{"compound": "TiTaMnIr", "space_group": "F-43m", "system": "(110)-oriented surface, t_film = 6.5 Å", "method": "DFT (PBEsol)", "DOS near E_F (about ±0.2 eV) [states/eV per atom]": 0.934}